DFT results

clean Ag(111), ordered monolayer of the alcohol C10H5F17O (R-OH → RO* + ½ H2, R = 1H,1H,2H,2H-perfluorodecyl), 3.47 molecules per nm², 1 per cell
functional: r²SCAN+rVV10 on rev-vdW-DF2 geometries
remark: this kind of calculation missed its lab check; such changes were mostly too negative
work function change upon coating: 1.34 eV

outward diffusion of O at the Al/Ru-terminated RuAl(110) surface, the most weakly bound atom of an adsorbed layer of 10.5 O atoms/nm² (8 per cell), with the others left on the surface, from its most stable site up to 2.15 Å deep to that on the surface
functional: r²SCAN+rVV10 on rescaled rev-vdW-DF2 geometries
remark: not checked against measurements; the slab may have a lower magnetic state; the saddle leads to a state with another adatom moved
overall ΔE‡ (no ZPE correction): 0.58 eV